First-principles data

Formula & Space group & System & Functional & Result \\
\hline
defect chalcopyrite CdAl2Te4 & - & - & G0W0 from r2SCAN & smallest direct energy gap from single-shot GW with r²SCAN orbitals and eigenvalues 3.01 eV; energy difference between the lowest direct and fundamental quasiparticle gaps (G₀W₀, r²SCAN starting point) 0.00 eV \\
sulvanite-type Cu3TaSe4 & P-43m & Hf on Ta's site & the study of a defect (r2SCAN, against HSE06's band edges) & energy of formation of the defect with the Fermi energy at the gap centre, in the growth limit that favours it 0.03 eV \\
ScZr2Te2 & I4/mmm, #139 & - & r2SCAN+rVV10 & average volume per atom 25.7 Å³/atom \\
Bi2MgCdZnI12 & P312, #149 & - & r2SCAN & average volume per atom 40.5 Å³/atom \\